Computed values

Within r²SCAN+rVV10, antipolar orthorhombic (Pbca) Hf0.75Zr0.25O2 with Mg on 6.25% of the cation sites and compensating vacancies on 3.12% of the O sites (stress-free, one quasi-random Hf23Zr7Mg2O62 cell) is found to have a volume per cation site of 32.99 Å^3. Within r²SCAN+rVV10//rev-vdW-DF2, the reaction TiCpCl3* + Si* → TiCpCl2* + SiCl* on Si/Ti-terminated Ti5Si3(0001) (remark: this method puts whole depositions too far uphill; run without spin, with rev-vdW-DF2's change with spin added; the program warned about an electronic state; an adsorbate's ring lies on the surface, and has nearly left its metal) is found to have a reaction energy with each species adsorbed separately of -1.01 eV.